First-principles data

CuPbO2 (P4mm, No. 99), under 3 GPa by DFT (PBEsol) (remark: doubtful) -> lattice parameter c 3.625 angstrom
Ca4PBiO (I4mm, No. 107), +1% (100) biaxial strain by DFT (PBE) -> lattice parameter c 16.50 angstrom, crystal density 3.928 g/cc, avg. NN distance rNN 2.611 angstrom, smallest first-neighbour distance of phosphorus 2.904 angstrom, longest P–X distance (X = first-shell neighbor) 3.716 angstrom, out-of-plane strain ε⊥ for the (100) orientation -0.519 %
Ti2PtSe2Te4 (P3m1, No. 156), under uniaxial strain of -4.5% in the [11-20] direction by rev-vdW-DF2 -> lattice parameter c 18.58 angstrom, crystal density 7.079 g/cc, avg. NN distance rNN 2.645 angstrom, smallest first-neighbour distance of selenium 2.553 angstrom, longest Se–X distance (X = first-shell neighbor) 2.602 angstrom, average Poisson strain 2.065 %
wurtzite gallium antimonide, +1% (10-10) biaxial strain by DFT (PBEsol) -> lattice parameter c 7.170 angstrom, crystal density 5.497 g/cc, avg. NN distance rNN 2.648 angstrom, smallest first-neighbour distance of antimony 2.648 angstrom, longest Sb–X distance (X = first-shell neighbor) 2.674 angstrom, out-of-plane strain ε⊥ for the (10-10) orientation -0.555 %; vs measured: unstrained GaSb (F-43m): density 5.6137 g/cm³ (single crystal, 298 K)